Calculated properties

crystal & system & method & remark & reaction Gibbs free energy (T = 300 °C, p = 1 bar) [kJ/mol] & reaction Gibbs free energy (T = 400 °C, p = 1 bar) [kJ/mol] \\
\hline
the gas-phase reaction HfCp2Cl2 + SiH(OSiH3)3 → HfHCp2Cl + SiCl(OSiH3)3 & second reactant: a molecular model of a hydride; surface modeled: silica & ωB97M-V//ωB97X-D3(BJ) & not checked against measurements & 54.7 & 53.7 \\